Benchmark for euclase (BeAlSiO4(OH))

Density: calculated: r2SCAN+rVV10 3.11 g/cm³; DFT-r2SCAN 3.09 g/cm³ | expt.: 3.1 g/cm³ (euclase, specific gravity); 3.12 g/cm³ (euclase)
Formation energy: calculated: LAK -2.775 eV/atom; revPBE -2.389 eV/atom; DFT-r2SCAN -2.789 eV/atom; revTPSS -2.576 eV/atom; DFT-HSE06 -2.678 eV/atom; DFT-PBEsol -2.639 eV/atom; DFT-PBE -2.544 eV/atom; SCAN -2.826 eV/atom; HSEsol -2.767 eV/atom; DFT (LDA) -2.918 eV/atom; rVV10 -2.701 eV/atom; vdW-DF3-opt2 -2.738 eV/atom; r2SCAN+rVV10 -2.835 eV/atom; PBE0 -2.686 eV/atom | expt.: -2533 kJ/mol, or -2.9169 eV/atom (formation enthalpy, euclase, 298 K)